Computed values

* bare (0001)-oriented cobalt surface, N atom (bonded to 3 Co of the surface) of adsorbed atomic N, coverage 1.19 × 10¹⁴ cm⁻²: r²SCAN+rVV10 length of the N-Co bond to the substrate 1.78 angstrom, height h above the top non-H atom of the adsorbate-free slab 1.2 angstrom